Within PBEsol+SOC, Rh2NiSn [Fm-3m] is found to have a net magnetization of 0.24 μ_B/atom. Experimentally, it has a saturation moment per atom of 0.15 μB (L2_1 Heusler, 4.2 K, in 66 kOe field).

The neutral Cl vacancy (VCl) in a sheet of CoFCl (36-site supercell) was studied in TASK, where its total magnetization of the cell equals 35 μ_B and its highest spin moment of any atom equals 2.644 μ_B.